First-principles data

Q: What does DFT-PBE give for MgO<sub>2</sub>Zn (P3m1) (P3m1 ordering, 33% unlike pairs)?
A: The heat of formation is -2.02 eV/atom.

Task: estimate the DFT-PBEsol result for a sheet of Nb3S5Se.
Answer: density of states within about 0.2 eV of the Fermi energy 0.767 states/eV per atom

Q: What does PBE+D3(BJ) give for Se<sub>4</sub>Te<sub>4</sub>TiZr<sub>3</sub> (P3m1)?
A: The volume is 25.3 Å^3/atom.

Q: What does r²SCAN+D3(BJ) give for O<sub>6</sub>ScSr<sub>2</sub>Ta (C2/c) (remark: without LO-TO splitting)?
A: The maximum zone-center phonon frequency (no LO-TO splitting) is 848 cm-1.

Task: estimate the DFT-HSE06 result for Mo<sub>2</sub>S<sub>3</sub>Te<sub>5</sub>W<sub>2</sub> (Pm) (remark: doubtful: the step to a band edge, which was taken from another method's bands, may not hold here).
Answer: computed min. direct gap 0.635 eV

Task: estimate the DFT-r2SCAN result for Ag<sub>3</sub>Cu<sub>2</sub>PdSn<sub>2</sub> (R3m) (remark: doubtful: it includes the strain energy of another functional's geometry).
Answer: heat of formation 0.04 eV/atom

Task: estimate the Stillinger-Weber (force field) result for CdS<sub>2</sub>Zn (P-4m2).
Answer: total-energy difference E − E_R3m -6.84 meV per atom

Q: What does rVV10 give for Ga2AlB2N5 (Imm2) (-3.6% biaxial strain in the (001) plane, other dimensions held)?
A: The mean distance to the closest neighbouring atom is 1.669 angstrom, the distance from gallium to the closest atom in its first coordination shell is 1.892 angstrom and the longest Ga–neighbour distance in the first coordination sphere is 1.905 angstrom.

Q: What does DFT (LDA) give for a sheet of ZrNBr (-2% biaxial strain in its plane)?
A: The electron affinity is 4.47 eV.

Task: estimate the B3PW91 result for BrK (Fm-3m) (same cell size and shape as KI).
Answer: computed min. direct gap 5.666 eV
As measured, unstrained BrK (rock salt, Fm-3m) has a band gap of 7.4 eV (mostly low-temperature values).

Q: What does DFT-PBEsol give for LaYSe3 (P3m1)?
A: The heat of formation is -1.85 eV/atom.

Task: estimate the DFT-PBEsol result for HfMoTe4 (P-6m2) (remark: doubtful: it includes the strain energy of another functional's geometry).
Answer: heat of formation -0.44 eV/atom